a-InGaZnO4, In atom (neighbours O at 2.02, 2.08, 2.08 and 2.18 Å; nearest metal Ga at 3.32 Å; 4.49 Å from the defect) at an O vacancy holding one H (charge 0; as H on metal; the missing O was bonded to 1 In, 1 Ga and 1 Zn; nearest metals Ga at 1.6 Å, In at 1.8 Å, Ga at 2.6 Å, Ga at 3.5 Å and Ga at 3.6 Å) | HSE06 on r2SCAN geometries (remark: not checked against measurements; a learned potential made the glass; the structure isn't a minimum in HSE06; this method's Ga and In couplings were 30 to 70% too small in two measured radicals; the isotropic part lacks core polarization; this form is never the stable one in HSE06) | A_iso(¹¹⁵In) 37.6 MHz | smallest-magnitude principal value of the ¹¹⁵In hyperfine tensor 35.2 MHz | middle eigenvalue of the In-115 hyperfine matrix (ordered by magnitude) 35.6 MHz | ¹¹⁵In HFCC (largest-magnitude principal component) 41.9 MHz
amorphous In-Ga-O with In:Ga = 1:1, In atom (neighbours O at 2.03, 2.07, 2.08 and 2.12 Å; nearest metal In at 3.25 Å; 2.13 Å from the defect) at an O vacancy (charge +1; the missing O was bonded to 3 In and 1 Ga; nearest metals In at 1.9 Å, In at 2.1 Å, Ga at 2.4 Å, In at 2.6 Å and In at 3.8 Å) | HSE06 on r2SCAN geometries (remark: not checked against measurements; a learned potential made the glass; this method's Ga and In couplings were 30 to 70% too small in two measured radicals; the isotropic part lacks core polarization; this form is never the stable one in HSE06) | A_iso(¹¹⁵In) 363 MHz | smallest-magnitude principal value of the ¹¹⁵In hyperfine tensor 341 MHz | middle eigenvalue of the In-115 hyperfine matrix (ordered by magnitude) 345 MHz | ¹¹⁵In HFCC (largest-magnitude principal component) 404 MHz
amorphous multicomponent oxide with In, Ga and Zn cations in a mole ratio of 1:2:1, In atom (neighbours O at 2.05, 2.13, 2.15, 2.17, 2.23 and 2.63 Å; nearest metal Ga at 3.12 Å; 3.2 Å from the defect) at interstitial H (charge 0; as H on metal; nearest metals Zn at 1.8 Å, Ga at 2.2 Å, In at 3.2 Å, In at 3.3 Å and Ga at 3.3 Å) | DFT-r2SCAN (remark: a learned potential made the glass; the structure isn't a minimum in HSE06; this method's Ga and In couplings were 30 to 70% too small in two measured radicals; the isotropic part lacks core polarization; this form is never the stable one in HSE06) | A_iso(¹¹⁵In) -20.5 MHz | smallest-magnitude principal value of the ¹¹⁵In hyperfine tensor -20.1 MHz | middle eigenvalue of the In-115 hyperfine matrix (ordered by magnitude) -20.3 MHz | ¹¹⁵In HFCC (largest-magnitude principal component) -21.1 MHz
amorphous In-Ga-Zn oxide (In:Ga:Zn = 2:3:1), In atom (neighbours O at 2.05, 2.09, 2.13, 2.18 and 2.39 Å; nearest metal Ga at 3.14 Å; 2.39 Å from the defect) at an O vacancy (charge +1; the missing O was bonded to 2 In, 1 Ga and 1 Zn; nearest metals In at 1.9 Å, Zn at 2.2 Å, In at 2.4 Å, Ga at 2.6 Å and Ga at 3.7 Å) | LAK on r2SCAN geometries (remark: not checked against measurements; a learned potential made the glass; it may ionize in a larger cell; the isotropic part lacks core polarization; this form is never the stable one in HSE06) | A_iso(¹¹⁵In) 73.0 MHz | smallest-magnitude principal value of the ¹¹⁵In hyperfine tensor 71.0 MHz | middle eigenvalue of the In-115 hyperfine matrix (ordered by magnitude) 72.0 MHz | ¹¹⁵In HFCC (largest-magnitude principal component) 75.0 MHz
amorphous multicomponent oxide with In, Ga and Zn cations in a mole ratio of 1:3:6, In atom (neighbours O at 2.03, 2.05, 2.09 and 2.17 Å; nearest metal Zn at 3.01 Å; 3.83 Å from the defect) at an O vacancy (charge +1; the missing O was bonded to 1 In, 1 Ga and 1 Zn; nearest metals In at 2.1 Å, Ga at 2.2 Å, Zn at 2.4 Å, Zn at 3.2 Å and Ga at 3.2 Å) | HSE06 on r2SCAN geometries (remark: not checked against measurements; a learned potential made the glass; it may ionize in a larger cell; this method's Ga and In couplings were 30 to 70% too small in two measured radicals; the isotropic part lacks core polarization; this form is never the stable one in HSE06) | A_iso(¹¹⁵In) 175 MHz | smallest-magnitude principal value of the ¹¹⁵In hyperfine tensor 173 MHz | middle eigenvalue of the In-115 hyperfine matrix (ordered by magnitude) 173 MHz | ¹¹⁵In HFCC (largest-magnitude principal component) 180 MHz
amorphous multicomponent oxide with In, Ga and Zn cations in a mole ratio of 2:1:2, In atom (neighbours O at 2.08, 2.10, 2.23, 2.30, 2.33 and 2.52 Å; nearest metal Zn at 3.13 Å; 3.67 Å from the defect) at an O vacancy (charge +1; the missing O was bonded to 2 In and 2 Zn; nearest metals In at 2.3 Å, In at 2.3 Å, Zn at 2.7 Å, Zn at 3.1 Å and In at 3.7 Å) | HSE06 on r2SCAN geometries (remark: not checked against measurements; a learned potential made the glass; it may ionize in a larger cell; this method's Ga and In couplings were 30 to 70% too small in two measured radicals; the isotropic part lacks core polarization; this form is never the stable one in HSE06) | A_iso(¹¹⁵In) 196 MHz | smallest-magnitude principal value of the ¹¹⁵In hyperfine tensor 194 MHz | middle eigenvalue of the In-115 hyperfine matrix (ordered by magnitude) 195 MHz | ¹¹⁵In HFCC (largest-magnitude principal component) 199 MHz
amorphous In-Ga-O with In:Ga = 3:1, In atom (neighbours O at 2.04, 2.06, 2.12, 2.19 and 2.32 Å; nearest metal In at 3.26 Å; 6.12 Å from the defect) at an O vacancy holding one H (charge 0; as H on metal; the missing O was bonded to 2 In and 2 Ga; nearest metals Ga at 2.0 Å, In at 2.3 Å, Ga at 2.4 Å, In at 2.4 Å and Ga at 3.4 Å) | DFT-r2SCAN (remark: not checked against measurements; a learned potential made the glass; it may ionize in a larger cell; this method's Ga and In couplings were 30 to 70% too small in two measured radicals; the isotropic part lacks core polarization; this form is never the stable one in HSE06) | A_iso(¹¹⁵In) 117 MHz | smallest-magnitude principal value of the ¹¹⁵In hyperfine tensor 114 MHz | middle eigenvalue of the In-115 hyperfine matrix (ordered by magnitude) 115 MHz | ¹¹⁵In HFCC (largest-magnitude principal component) 123 MHz
amorphous multicomponent oxide with In, Ga and Zn cations in a mole ratio of 1:1:2, In atom (neighbours O at 2.11, 2.12, 2.13, 2.21 and 2.32 Å; nearest metal Zn at 3.10 Å; 2.49 Å from the defect) at an O vacancy (charge +1; the missing O was bonded to 2 In and 2 Zn; nearest metals Zn at 1.8 Å, In at 2.2 Å, In at 2.5 Å, Zn at 2.6 Å and Ga at 3.3 Å) | DFT-r2SCAN (remark: not checked against measurements; a learned potential made the glass; this method's Ga and In couplings were 30 to 70% too small in two measured radicals; the isotropic part lacks core polarization; this form is never the stable one in HSE06) | A_iso(¹¹⁵In) 409 MHz | smallest-magnitude principal value of the ¹¹⁵In hyperfine tensor 394 MHz | middle eigenvalue of the In-115 hyperfine matrix (ordered by magnitude) 396 MHz | ¹¹⁵In HFCC (largest-magnitude principal component) 436 MHz
amorphous multicomponent oxide with In, Ga and Zn cations in a mole ratio of 4:2:3, In atom (neighbours O at 2.15, 2.17, 2.18, 2.20, 2.22 and 2.25 Å; nearest metal Zn at 2.98 Å; 4.58 Å from the defect) at interstitial H (charge 0; as H on metal; nearest metals Zn at 1.8 Å, Ga at 2.6 Å, Zn at 2.8 Å, In at 2.8 Å and In at 3.1 Å) | DFT-r2SCAN (remark: a learned potential made the glass; the structure isn't a minimum in HSE06; this method's Ga and In couplings were 30 to 70% too small in two measured radicals; the isotropic part lacks core polarization; this form is never the stable one in HSE06) | A_iso(¹¹⁵In) 63.9 MHz | smallest-magnitude principal value of the ¹¹⁵In hyperfine tensor 58.5 MHz | middle eigenvalue of the In-115 hyperfine matrix (ordered by magnitude) 59.1 MHz | ¹¹⁵In HFCC (largest-magnitude principal component) 74.2 MHz
amorphous In-Zn-O with In:Zn = 1:1, In atom (neighbours O at 2.10, 2.11, 2.13, 2.32 and 2.53 Å; nearest metal Zn at 3.10 Å; 2.11 Å from the defect) at an O vacancy (charge +1; the missing O was bonded to 1 In and 2 Zn; nearest metals Zn at 1.7 Å, Zn at 1.9 Å, In at 2.1 Å, Zn at 3.4 Å and Zn at 3.5 Å) | HSE06 on r2SCAN geometries (remark: not checked against measurements; a learned potential made the glass; this method's Ga and In couplings were 30 to 70% too small in two measured radicals; the isotropic part lacks core polarization; this form is never the stable one in HSE06) | A_iso(¹¹⁵In) 414 MHz | smallest-magnitude principal value of the ¹¹⁵In hyperfine tensor 383 MHz | middle eigenvalue of the In-115 hyperfine matrix (ordered by magnitude) 384 MHz | ¹¹⁵In HFCC (largest-magnitude principal component) 475 MHz
amorphous multicomponent oxide with In, Ga and Zn cations in a mole ratio of 1:4:1, In atom (neighbours O at 2.04, 2.08, 2.15, 2.19 and 2.38 Å; nearest metal Ga at 3.11 Å; 4.35 Å from the defect) at an O vacancy (charge +1; the missing O was bonded to 1 In and 2 Ga; nearest metals Ga at 1.8 Å, Ga at 1.9 Å, In at 2.2 Å, Ga at 3.0 Å and Ga at 3.2 Å) | LAK on r2SCAN geometries (remark: not checked against measurements; a learned potential made the glass; the isotropic part lacks core polarization; this form is never the stable one in HSE06) | A_iso(¹¹⁵In) 52.9 MHz | smallest-magnitude principal value of the ¹¹⁵In hyperfine tensor 51.7 MHz | middle eigenvalue of the In-115 hyperfine matrix (ordered by magnitude) 52.4 MHz | ¹¹⁵In HFCC (largest-magnitude principal component) 54.5 MHz
amorphous multicomponent oxide with In, Ga and Zn cations in a mole ratio of 5:1:3, In atom (neighbours O at 2.07, 2.13, 2.20, 2.24 and 2.29 Å; H at 1.96 Å; nearest metal Zn at 3.02 Å; 1.96 Å from the defect) at interstitial H (charge 0; as H on metal; nearest metals Zn at 1.8 Å, In at 2.0 Å, In at 2.7 Å, Zn at 2.9 Å and Zn at 3.6 Å) | LAK on r2SCAN geometries (remark: a learned potential made the glass; the structure isn't a minimum in HSE06; the isotropic part lacks core polarization; this form is never the stable one in HSE06) | A_iso(¹¹⁵In) -51.0 MHz | smallest-magnitude principal value of the ¹¹⁵In hyperfine tensor -7.0 MHz | middle eigenvalue of the In-115 hyperfine matrix (ordered by magnitude) -72.0 MHz | ¹¹⁵In HFCC (largest-magnitude principal component) -75.0 MHz